First-principles data

r2SCAN meta-GGA gives Hf10C6As5 [P-6m2] a shear modulus of 110 GPa and a Young's modulus of 274 GPa.
r2SCAN meta-GGA gives Li8TlPb2BiO12 [C2] a shear modulus of 32 GPa and a Young's modulus of 84 GPa.
r2SCAN meta-GGA gives BiAlWO6 [P21/c] a shear modulus of 64 GPa and a Young's modulus of 165 GPa.
r2SCAN+rVV10 predicts that orthorhombic Be4PoSe3 [Pmn21, No. 31] has a shear modulus of 48 GPa and a Young's modulus of 119 GPa.
r2SCAN meta-GGA predicts that CoAl3O6 [R3] has a shear modulus of 164 GPa and a Young's modulus of 405 GPa.
r2SCAN meta-GGA predicts that Hf2GeSi [Pmma] has a shear modulus of 85 GPa and a Young's modulus of 214 GPa.
r2SCAN meta-GGA predicts that tetragonal Hf2Zr3Ge5 [I4/mmm, No. 139] has a shear modulus of 54 GPa and a Young's modulus of 140 GPa.
r2SCAN meta-GGA predicts that monoclinic Ba4Ni2Ir3In [P2/m, No. 10] has a shear modulus of 12 GPa and a Young's modulus of 31 GPa.